β-Si3N4(0001) surface with 6.0 NH2 and 6.0 NH groups per nm², B atom (in BCl2H5HfN3; bonded to 2 N and 2 Cl) of the adsorbed product of the step Hf-N-H* + BCl3 → Hf-N-BCl2* + HCl (earlier: HfCl4 binds at N-H and loses Cl as HCl, then NH3 replaces the grafted group's Cl with NH2, releasing HCl (three times)), at a coverage of 0.67/nm² / r2SCAN+rVV10 (remark: the product may have lower forms) / min. B-N bond distance 1.46 angstrom / largest bond length d(B–N) 1.56 angstrom / min. B-Cl bond distance 1.87 angstrom / largest bond length d(B–Cl) 2.02 angstrom / z coordinate relative to the highest non-hydrogen atom of the slab without adsorbate 2.5 angstrom